Be12Cu5Y2 (R3m, No. 160) / PBE / net magnetic moment: 0.00 μB per atom
InHf3C (Pm-3m, No. 221) / r²SCAN / net magnetic moment: 0.00 μB per atom
VZnLiO4 (Imma, No. 74) / r²SCAN / net magnetic moment: 0.00 μB per atom
FeMnGd2C4 (Pmc21, No. 26) / r²SCAN (remark: the magnetic order is undecided) / net magnetic moment: 0.00 μB per atom